formula & symmetry & method & result \\
\hline
Na2CeS3 & C2/m & r²SCAN & mean Na on-site force constant 31 N/m; mean Ce on-site force constant 182 N/m; mean S on-site force constant 83 N/m \\
DySCl & P21/c & r²SCAN & mean Dy on-site force constant 141 N/m; mean S on-site force constant 124 N/m; mean Cl on-site force constant 64 N/m \\
SnMnTl$_2$Te$_4$ & I$\bar{4}$2m & r2SCAN+rVV10 & mean Tl on-site force constant 19 N/m; mean Mn on-site force constant 74 N/m; mean Sn on-site force constant 144 N/m; mean Te on-site force constant 76 N/m \\
wurtzite MgSe & P6$_3$mc & r2SCAN+rVV10 & mean Mg on-site force constant 99 N/m; mean Se on-site force constant 113 N/m \\